First-principles data

At the DFT (r2SCAN) level, CaCu(CO3)2 [P-1] shows a second-order elastic constant C11 of 232 GPa, a second-order elastic constant C12 of 78.8 GPa, a second-order elastic constant C13 of 65.2 GPa, a second-order elastic constant C22 of 118 GPa, a second-order elastic constant C23 of 53.0 GPa and a second-order elastic constant C33 of 101 GPa. At the DFT (r2SCAN) level, Na2Si2O5 [P2_1/c, #14] shows a second-order elastic constant C46 of -7.3 GPa. At the DFT (r2SCAN) level, BaSr2Mg3 [P4/mmm, #123] shows a second-order elastic constant C11 of 26.3 GPa, a second-order elastic constant C12 of 15.8 GPa, a second-order elastic constant C13 of 15.1 GPa, a second-order elastic constant C33 of 27.9 GPa, a second-order elastic constant C44 of 18.6 GPa and a second-order elastic constant C66 of 20.2 GPa. According to DFT (r2SCAN), ScRuAl5 [P4/mmm, #123] has a second-order elastic constant C11 of 215 GPa, a second-order elastic constant C12 of 35.7 GPa, a second-order elastic constant C13 of 72.2 GPa, a second-order elastic constant C33 of 191 GPa, a second-order elastic constant C44 of 87.8 GPa and a second-order elastic constant C66 of 51.7 GPa. At the DFT (r2SCAN) level, Ba2Pd3AgGe4 [P-4m2, #115] shows a second-order elastic constant C11 of 127 GPa, a second-order elastic constant C12 of 45.3 GPa, a second-order elastic constant C13 of 64.9 GPa, a second-order elastic constant C33 of 100 GPa, a second-order elastic constant C44 of 40.2 GPa and a second-order elastic constant C66 of 17.2 GPa. According to DFT (r2SCAN), Nb6PtCu [Pm-3, #200] has a second-order elastic constant C11 of 371 GPa, a second-order elastic constant C12 of 110 GPa and a second-order elastic constant C44 of 60.8 GPa. At the DFT (r2SCAN) level, Sr2IrZn2 [C2/m, #12] shows a second-order elastic constant C46 of 2.2 GPa. According to DFT (r2SCAN), MgAu6Zn2 [P-3m1, #164] (remark: elastically unstable) has a second-order elastic constant C11 of 172 GPa, a second-order elastic constant C12 of 115 GPa, a second-order elastic constant C13 of 102 GPa, a second-order elastic constant C33 of 178 GPa, a second-order elastic constant C44 of 13.1 GPa and a second-order elastic constant C14 of -23.7 GPa. At the DFT (r2SCAN) level, MnAu8In2 [Immm, #71] shows a second-order elastic constant C11 of 131 GPa, a second-order elastic constant C12 of 114 GPa, a second-order elastic constant C13 of 105 GPa, a second-order elastic constant C22 of 144 GPa, a second-order elastic constant C23 of 116 GPa and a second-order elastic constant C33 of 136 GPa. According to r2SCAN+U, Sr2CrZrO6 [I4/m, #87] has a second-order elastic constant C16 of 10.1 GPa. According to DFT (r2SCAN), Fe5Rh [C2/m, #12] has a second-order elastic constant C44 of 121 GPa, a second-order elastic constant C55 of 93.4 GPa, a second-order elastic constant C66 of 111 GPa, a second-order elastic constant C15 of -29.1 GPa, a second-order elastic constant C25 of 2.6 GPa and a second-order elastic constant C35 of 31.9 GPa. At the DFT (r2SCAN) level, Ti3IrAl2N [Fd-3m, #227] shows a second-order elastic constant C11 of 374 GPa, a second-order elastic constant C12 of 108 GPa and a second-order elastic constant C44 of 111 GPa. At the DFT (r2SCAN) level, Fe2RhPt [Cmmm, #65] shows a second-order elastic constant C44 of 132 GPa, a second-order elastic constant C55 of 69.7 GPa and a second-order elastic constant C66 of 133 GPa. According to DFT (r2SCAN), Ti2Nb6Sn [C2/m] has a second-order elastic constant C46 of -11.2 GPa. At the DFT (r2SCAN) level, Sc3CSe2 [C2/m, #12] shows a second-order elastic constant C11 of 210 GPa, a second-order elastic constant C12 of 52.2 GPa, a second-order elastic constant C13 of 58.5 GPa, a second-order elastic constant C22 of 212 GPa, a second-order elastic constant C23 of 57.5 GPa and a second-order elastic constant C33 of 198 GPa. According to DFT (r2SCAN), PdHfF6 [R-3, #148] has a second-order elastic constant C15 of -6.0 GPa.